Computed values

Crystal, Symmetry, System, Method, Remark, Result
CuCoRu₂, Pmmm, (001) plane strained biaxially by -3%, GGA-PBEsol, doubtful, DOS near E_F (about ±0.2 eV) 1.380 states/eV per atom; avg. Fermi velocity v_F 2.981 10⁵ m/s; energy difference ΔE with respect to the unstrained lattice 25.96 meV/atom; mean biaxial stress (tension positive) -11.36 GPa
Nb₂Ta₃C₅, R-3m, (0001) plane strained biaxially by +0.5%, r²SCAN, -, DOS near E_F (about ±0.2 eV) 0.339 states/eV per atom; energy difference ΔE with respect to the unstrained lattice 1.049 meV/atom; mean biaxial stress (tension positive) 3.135 GPa
TaCaO₃, Pm-3m, uniaxial strain ∥ [110]: -0.75%, GGA-PBE, -, DOS near E_F (about ±0.2 eV) 0.226 states/eV per atom
Be, P4₂/mnm, -, GGA-PBE, -, DOS near E_F (about ±0.2 eV) 0.092 states/eV per atom; structural energy difference ΔE relative to the bcc phase -51.46 meV/atom
Al₂Ti₄CN, P-3m1, -, GGA-PBEsol, -, DOS near E_F (about ±0.2 eV) 0.450 states/eV per atom
Ge₃Si₂C, Imm2, at 15 gigapascals, GGA-PBEsol, -, DOS near E_F (about ±0.2 eV) 0.120 states/eV per atom
TiHfGeSi₃, C2, uniaxial strain ∥ [100]: -1%, GGA-PBE, -, DOS near E_F (about ±0.2 eV) 0.345 states/eV per atom
VNCl, Cmmm, at 2 GPa, GGA-PBE, -, DOS near E_F (about ±0.2 eV) 0.354 states/eV per atom; spin polarisation of the electronic states near the Fermi level 62.24 %; maximum spin magnetic moment on a single atom 0.731 μ_B